First-principles data

The (100) face of Ir4Ni intermetallic (I4/m) (11.9 Å thick layer) was studied in DFT-PBEsol, where its density of states within about 0.2 eV of the Fermi level equals 1.257 states/eV per atom.
The (100) face of manganese zinc nitride (MnZn2N3) (Cmc2_1) (14.1 Å thick layer) was studied in WC (remark: not the ground state), where its density of states within about 0.2 eV of the Fermi level equals 0.238 states/eV per atom, its spin polarisation near the Fermi level equals -3.85 % and its largest spin moment on one atom equals 1.634 μB.
Within PBEsol+SOC, antiperovskite MgCo3C is found to have a density of states within about 0.4 eV of the Fermi level of 0.953 states/eV per atom, a largest spin moment on one atom of 0.388 μB and a largest orbital moment on one atom, in size of 0.047 μB.
Within r2SCAN+rVV10, the (101) surface of Ti2Rh4Ni2B (I4/mmm) (8.8 Å film) is found to have a work function of 5.33 eV.
Within BEEF-vdW, SnGeSe4 (P-42c) (remark: doubtful: it includes the strain energy of another functional's geometry) is found to have a formation energy of -0.27 eV per atom.
Within SG4, strontium aluminum oxide (Sr2AlO4) (I4/mmm) is found to have a density of states within about 0.2 eV of the Fermi level of 1.048 states/eV per atom.
A neutral H interstitial in BaZnIn6 (P4/mmm) (32-atom cell, from the pure elements) was studied in r2SCAN+D3(BJ)-ATM, where its formation energy equals 0.51 eV.
An As-on-Te substitution (As_Te) in Cu2ZnSiSe2Te2 (C2) (site fraction 1/12) was studied in PET-OMat-S (machine-learned potential), where its substitution energy equals 0.34 eV.
An O-on-Cl substitution (O_Cl) in rubidium ruthenium chloride (RbRuCl6) (R-3m) (site fraction 1/24) was studied in DFT-r2SCAN, where its substitution energy equals 0.96 eV.
Within DFT-r2SCAN, niobium tin gold carbide (Nb8Sn3AuC4) (Imm2) is found to have a formation energy of -0.52 eV per atom.
A neutral La-on-In antisite in LaPd9In2 (P4/mmm) (24-atom cell) was studied in r2SCAN+SOC, where its density of states within about 0.4 eV of the Fermi level equals 0.454 states/eV per atom.
In2GaN3 (P31m) was studied in DFT-r2SCAN, where its calculated widest gap near the Fermi level equals 0.496 eV and its calculated gap between filled and empty levels equals 0.496 eV.